Calculated properties

antiparallel bilayer of HfS2 on ZrS2 midway between AbC AcB and AbC BaC stacking, anion positions in capital letters, lowest plane first, strained to remove the lattice mismatch by HSE06-D3(BJ) on r2SCAN+rVV10 geometries (remark: not checked against measurements; sensitive to the layer spacing, which this method didn't relax) → energy relative to AbC AcB stacking 20.10 meV per unit cell
gas-phase dissociative ionization e⁻ + Mo(allyl)(CO)2 → Mo(CO)2 + allyl⁺ + 2 e⁻ by B2GP-PLYP-D3(BJ)//ωB97X-D3(BJ) (remark: not checked against measurements; a ground state's spin is unsure) → thermochemical threshold energy at 0 K 11.10 eV
wurtzite ZnO (space group P63mc), interstitial Zn, in its lowest form at each charge by DD-r2SCAN (remark: not checked against measurements) → relaxation volume (charge +2, Fermi level at the valence band top) 13.0 Å³, relaxation volume (charge +2, Fermi level at the conduction band bottom) 17.9 Å³, slope of the formation energy with tensile biaxial strain in the (001) plane (charge +2, Fermi level at the valence band top) -189 meV/%, slope of the formation energy with tensile strain under uniaxial stress along [100] (charge +2, Fermi level at the valence band top) -52 meV/%
Q³ α-cristobalite SiO2(101) surface (4.9 SiOH nm⁻²), band of the bend of OH bonded to Si (mixed with the Si-O stretch of OH bonded to Si; one mode per cell) at the reacting site before the step O-HfCl3* + H2S → O-HfCl2(SH)* + HCl (earlier: HfCl4 binds at O-H and loses Cl as HCl), in-plane cell area of 1.6 nm² by DFT-PBEsol (remark: not checked against measurements; rough, from few k-points) → infrared intensity (per cell, summed over both in-plane directions) 210 km/mol
reaction Rh(EtCp)(chd)(g) + 2 HCHO(g) → Rh(s) + C6H6(g) + 7/2 C2H2(g) + 2 CO(g) + 4 H2(g), chd: 1,3-cyclohexadiene by ωB97M-V with measured sublimation enthalpies (remark: this method missed its lab check) → reaction enthalpy at 298 K 7.21 eV
amorphous Al2O3 surface bearing 7.2 OH groups per nm², reaction O-H* + Mo(PhEt)2 → O-Mo(PhEt)(PhEt·H)* (Mo(PhEt)2 = bis(ethylbenzene)molybdenum) at a full inhibitor layer of ethanol (bound by EtOH + OH* → C2H5O* + H2O; 5.4 per nm²), A = 1.11 nm² per cell by rev-vdW-DF2//r2SCAN+rVV10 (remark: not checked against measurements; a spectator ligand has slipped on or left its metal; crowded by its periodic images; from a constrained structure, not a true saddle; one patch of a glass that a learned potential made; the slab has a lower form) → activation barrier (from the adsorbed state) 3.62 eV
N2H4 on Si(100)-(2×1) bearing a NH2–H pair on every dimer in the same-side (non-alternating) arrangement along the row, molecular adsorbate, areal density 0.85 nm⁻² by RPBE-D3//r2SCAN+rVV10 (remark: not checked against measurements) → adsorption energy (negative if bound) -0.44 eV
monoclinic indium gallium zinc oxide InGaZnO4 (space group P2/m, no. 10), hydrogen interstitial complexed with interstitial oxygen, Ga and Zn ordered in rows, charge 0, spin 1/2, about C1 symmetry, nucleus: Ga with 5 O at 1.84 to 2.17 Å, 3.58 Å from the atom with the most spin by r2SCAN on HSE06 geometries (remark: this charge is never the stable one) → quadrupole coupling eQVzz/h of ⁶⁹Ga 12.1 MHz, net spin on the atom (in its Voronoi cell) 0.001 electrons